Ag1 Al1 S2 (P3m1), +1.5% biaxial strain in the (0001) plane
functional: GGA-PBEsol
energy relative to the unstrained cell: 3.579 meV/atom
mean in-plane stress, positive in tension: 2.156 GPa

Pd2B (Pnnm), -1% uniaxial strain along [001]
functional: GGA-PBEsol
density of states within about 0.2 eV of the Fermi level: 0.264 states/eV per atom
energy relative to the unstrained cell: 0.561 meV/atom
uniaxial stress, positive in tension: -1.556 GPa